Simulation summary

third intermediate in the aqueous cleavage of the Si-N bond of Si(NH2)3-NHBH2 (a cluster model of SiBN) by water (helped by H3PO4), 3 further explicit waters, etchant at 1 mol/L, associative path; at this point: adduct; ωB97M-V/SMD//B3LYP-D4; Wiberg bond index of the Si–N bond to the leaving group 0.73; IAO charge on the central Si atom 1.78 e; q_IAO(leaving N) -0.95 e; Wiberg bond order of the new Si–O bond 0.81
the fourth intermediate in the aqueous cleavage of the Si-N bond of Si(NH2)(OH)2-NHSiH3 (a cluster model of silicon nitride) by HF with H3PO4, 3 further explicit waters, etchant at 1 mol/L, its parts already together, associative path; at this point: adduct; ωB97M-V/SMD//B3LYP-D4; Wiberg bond index of the Si–N bond to the leaving group 0.48; IAO charge on the central Si atom 1.86 e; q_IAO(leaving N) -0.93 e; Wiberg bond order of the new Si–F bond 0.53
the second transition state in the aqueous cleavage of the Si-N bond of Si(NH2)(OH)2-NHSiH3 (a cluster model of silicon nitride) by water (helped by NH3), 3 further explicit waters, etchant at 1 mol/L, associative path; at this point: H transfer; ωB97M-V/SMD//B3LYP-D4; Wiberg bond index of the Si–N bond to the leaving group 0.73; IAO charge on the central Si atom 1.78 e; q_IAO(leaving N) -1.19 e
third intermediate in the aqueous cleavage of the Si-N bond of SiF3-N(SiH3)2 (a cluster model of silicon nitride) by water, 4 further explicit waters, in pure water, associative path; at this point: adduct; ωB97M-V/SMD//B3LYP-D4; Wiberg bond index of the Si–N bond to the leaving group 0.42; IAO charge on the central Si atom 1.99 e; q_IAO(leaving N) -1.11 e; Wiberg bond order of the new Si–O bond 0.74
first transition state in the aqueous cleavage of the Si-N bond of Si(NH2)2(OH)-N(SiH3)2 (a cluster model of silicon nitride) by two HF, 3 further explicit waters, etchant at 1 mol/L, its parts already together, associative path; at this point: Si-F forms and H transfer; ωB97M-V/SMD//B3LYP-D4; Wiberg bond index of the Si–N bond to the leaving group 0.75; IAO charge on the central Si atom 1.79 e; q_IAO(leaving N) -1.33 e; forming-bond Si–F Wiberg index 0.16
intermediate in the aqueous cleavage of the Si-N bond of Si(NH2)3-NH2 (a cluster model of silicon nitride) by F⁻, no further explicit waters, etchant at 1 mol/L, associative path; at this point: adduct; ωB97M-V/SMD//B3LYP-D4; Wiberg bond index of the Si–N bond to the leaving group 0.73; IAO charge on the central Si atom 1.73 e; q_IAO(leaving N) -1.06 e; Wiberg bond order of the new Si–F bond 0.39
second transition state in the aqueous cleavage of the Si-N bond of SiCl(OH)2-NHSiH3 (a cluster model of nitride with leftover Cl) by F⁻, 3 further explicit waters, etchant at 1 mol/L, associative path; at this point: H transfer; ωB97M-V/SMD//B3LYP-D4; Wiberg bond index of the Si–N bond to the leaving group 0.51; IAO charge on the central Si atom 1.74 e; q_IAO(leaving N) -1.03 e
transition state 4 for HF-mediated Si-N bond scission in SiF3-NHSiH3, a cluster model of SiN_x, in aqueous solution, 6 further explicit waters, etchant at 1 mol/L, associative path; at this point: Si-N breaks and H transfer; ωB97M-V/SMD//B3LYP-D4; Wiberg bond index of the Si–N bond to the leaving group 0.05; IAO charge on the central Si atom 2.03 e; q_IAO(leaving N) -1.01 e
second intermediate in the aqueous cleavage of the Si-N bond of Si(NH2)2-NH in the ring Si(NH2)2NH(SiH2NH)3 (a cluster model of silicon nitride) by H3PO4, 3 further explicit waters, etchant at 1 mol/L, associative path; at this point: adduct; ωB97M-V/SMD//B3LYP-D4; Wiberg bond index of the Si–N bond to the leaving group 0.54; IAO charge on the central Si atom 1.72 e; q_IAO(leaving N) -0.96 e; Wiberg bond order of the new Si–O bond 0.55
the second transition state in the aqueous cleavage of the Si-N bond of Si(OH)3-NH2 (a cluster model of silicon nitride) by OH⁻, 2 further explicit waters, etchant at 1 mol/L, associative path; at this point: H transfer; ωB97M-V/SMD//B3LYP-D4; Wiberg bond index of the Si–N bond to the leaving group 0.54; IAO charge on the central Si atom 1.84 e; q_IAO(leaving N) -0.90 e
intermediate in the aqueous cleavage of the Si-N bond of Si(CH3)3-NHSiH3 (a cluster model of SiCN) by F⁻ with NH4⁺, 3 further explicit waters, etchant at 1 mol/L, its parts already together, associative path; at this point: adduct; ωB97M-V/SMD//B3LYP-D4; Wiberg bond index of the Si–N bond to the leaving group 0.37; IAO charge on the central Si atom 1.50 e; q_IAO(leaving N) -0.95 e; Wiberg bond order of the new Si–F bond 0.35
the first transition state in the aqueous cleavage of the Si-N bond of Si(NH2)2(OH)-NHSiH3 (a cluster model of silicon nitride) by H3PO4, 4 further explicit waters, etchant at 1 mol/L, associative path; at this point: Si-O forms; ωB97M-V/SMD//B3LYP-D4 (remark: the vibrations don't confirm a saddle); Wiberg bond index of the Si–N bond to the leaving group 0.80; IAO charge on the central Si atom 1.81 e; q_IAO(leaving N) -1.20 e; forming-bond Si–O Wiberg index 0.07
transition state 1 of the SiF3-NHSiH3 + HF2⁻ reaction in water (Si-N cleavage, silicon nitride cluster model), 1 further explicit water, etchant at 1 mol/L, associative path; at this point: Si-F forms; ωB97M-V/SMD//B3LYP-D4 (remark: the vibrations don't confirm a saddle); Wiberg bond index of the Si–N bond to the leaving group 0.86; IAO charge on the central Si atom 2.07 e; q_IAO(leaving N) -1.23 e
the fifth transition state in the aqueous cleavage of the Si-N bond of Si(CH3)(NH2)2-NHSiH3 (a cluster model of SiCN) by water (helped by NH3), 3 further explicit waters, etchant at 1 mol/L, associative path; at this point: Si-N breaks; ωB97M-V/SMD//B3LYP-D4; Wiberg bond index of the Si–N bond to the leaving group 0.21; IAO charge on the central Si atom 1.66 e; q_IAO(leaving N) -0.96 e
third transition state in the aqueous cleavage of the Si-N bond of Si(NH2)(OH)2-NHSiH3 (a cluster model of silicon nitride) by H3PO4 with H3O⁺, 3 further explicit waters, etchant at 1 mol/L, its parts already together, associative path; at this point: Si-N breaks; ωB97M-V/SMD//B3LYP-D4; Wiberg bond index of the Si–N bond to the leaving group 0.07; IAO charge on the central Si atom 1.94 e; q_IAO(leaving N) -1.01 e
TS3, acid (H3O⁺) hydrolysis of the Si-N bond of Si(NH2)2(OH)-NHSiH3 (SiN_x cluster), aq., 2 further explicit waters, etchant at 1 mol/L, associative path; at this point: Si-O forms; ωB97M-V/SMD//B3LYP-D4; Wiberg bond index of the Si–N bond to the leaving group 0.70; IAO charge on the central Si atom 1.78 e; q_IAO(leaving N) -1.20 e; forming-bond Si–O Wiberg index 0.21
second transition state in the aqueous cleavage of the Si-N bond of Si(OSiH3)(NH2)2-NHSiH3 (a cluster model of silicon oxynitride) by H2PO4⁻, 3 further explicit waters, etchant at 1 mol/L, associative path; at this point: H transfer; ωB97M-V/SMD//B3LYP-D4; Wiberg bond index of the Si–N bond to the leaving group 0.55; IAO charge on the central Si atom 1.76 e; q_IAO(leaving N) -1.08 e
the second intermediate in the aqueous cleavage of the Si-N bond of Si(OH)3-NHSi(NH2)3 (a cluster model of silicon nitride) by acid hydrolysis with H3O⁺, 3 further explicit waters, etchant at 1 mol/L, associative path; at this point: adduct; ωB97M-V/SMD//B3LYP-D4; Wiberg bond index of the Si–N bond to the leaving group 0.35; IAO charge on the central Si atom 1.86 e; q_IAO(leaving N) -0.96 e
second transition state in the aqueous cleavage of the Si-N bond of Si(OPO(OH)2)(OH)2-NHSiH3 (a cluster model of nitride in phosphoric acid) by H3PO4 with H3O⁺, 3 further explicit waters, etchant at 1 mol/L, its parts already together, associative path; at this point: Si-N breaks; ωB97M-V/SMD//B3LYP-D4; Wiberg bond index of the Si–N bond to the leaving group 0.14; IAO charge on the central Si atom 1.92 e; q_IAO(leaving N) -0.99 e
first transition state in the aqueous cleavage of the Si-N bond of Si(NH2)2(OH)-N(SiH3)2 (a cluster model of silicon nitride) by HO2⁻ (keeping its O-O bond), 3 further explicit waters, etchant at 1 mol/L, associative path; at this point: Si-O forms; ωB97M-V/SMD//B3LYP-D4; Wiberg bond index of the Si–N bond to the leaving group 0.69; IAO charge on the central Si atom 1.73 e; q_IAO(leaving N) -1.33 e; forming-bond Si–O Wiberg index 0.13
the second intermediate in the aqueous cleavage of the Si-N bond of Si(CH3)(OH)2-NHSiH3 (a cluster model of SiCN) by HF2⁻ with NH4⁺, 3 further explicit waters, etchant at 1 mol/L, its parts already together, associative path; at this point: adduct; ωB97M-V/SMD//B3LYP-D4; Wiberg bond index of the Si–N bond to the leaving group 0.31; IAO charge on the central Si atom 1.81 e; q_IAO(leaving N) -0.96 e; Wiberg bond order of the new Si–F bond 0.52
second transition state in the aqueous cleavage of the Si-N bond of SiF2-NH in the ring SiF2NH(SiH2NH)2 (a cluster model of silicon nitride) by water (helped by H3PO4), 3 further explicit waters, etchant at 1 mol/L, associative path; at this point: H transfer; ωB97M-V/SMD//B3LYP-D4; Wiberg bond index of the Si–N bond to the leaving group 0.76; IAO charge on the central Si atom 1.89 e; q_IAO(leaving N) -1.17 e
fourth transition state in the aqueous cleavage of the Si-N bond of Si(OSiH3)2(NH2)-NHSiH3 (a cluster model of silicon oxynitride) by H2F3⁻, 3 further explicit waters, etchant at 1 mol/L, associative path; at this point: Si-N breaks; ωB97M-V/SMD//B3LYP-D4; Wiberg bond index of the Si–N bond to the leaving group 0.09; IAO charge on the central Si atom 1.92 e; q_IAO(leaving N) -1.00 e
the fourth transition state in the aqueous cleavage of the Si-N bond of SiF3-NHCH3 (a cluster model of SiCN) by HF2⁻, 3 further explicit waters, etchant at 1 mol/L, associative path; at this point: Si-N breaks; ωB97M-V/SMD//B3LYP-D4; Wiberg bond index of the Si–N bond to the leaving group 0.07; IAO charge on the central Si atom 2.06 e; q_IAO(leaving N) -0.67 e